{"formula": "the reaction NH3* + O* → NH2* + OH* on Si-terminated Mo5Si3(110)", "xc": "rev-vdW-DF2", "remark": "not checked against measurements", "reaction energy with each species adsorbed separately [eV]": -0.14}